First-principles data

Formula & Space group & System & Theory & E_form [eV] \\
\hline
In1 N6 Sc3 Y2 & Pm & neutral Sc monovacancy (site 3 of 3), 36-atom host supercell, chemical potentials taken from the elemental phases & MACE-MPA-0 (machine-learned potential) & 7.60 \\